Computed values

TiAlN$_2$ (I4$_1$/amd), V_Al–I complex, I next to 6 N and 1 Ti, one Ti atom moved from its own site to a site of Al by RPBE on rescaled r2SCAN geometries (remark: not checked against measurements; the small cell strains the interstitial, raising its energy; the lone vacancy reconstructs, with one Ti atom moved from its own site to a site of Al) => binding energy of interstitial iodine to the vacancy excluding ZPE (positive for attraction) 3.68 eV, trapping energy of interstitial iodine at the vacancy (positive if trapping is favourable, including r2SCAN zero-point energy) 3.69 eV